Computed values

Y2AuIn in Fm-3m by DFT-r2SCAN => Bader charge on Au -1.79 e
HfAuIn in F-43m by DFT-PBEsol => Bader charge on Au -1.77 e